Formula	Symmetry	Method	Result
Ag₂BaGeCl₆	R3	DFT-PBEsol	calculated smallest direct gap 2.596 eV
ZrNbGe₂Sb₂	P4mm	MS-PBEl	volume 20 Å³ per atom